{"formula": "InGaZnO4 (amorphous, low density, 5.24 g/cm³)", "case": "O atom (bonded to 2 In and 1 Zn at 1.97 to 2.06 Å), non-defective cell, melt-quench realization 2", "xc": "r2SCAN", "remark": "such values missed their lab check; a learned potential made the glass", "¹⁷O quadrupolar coupling constant C_Q [MHz]": 4.99, "EFG asymmetry parameter η": 0.35}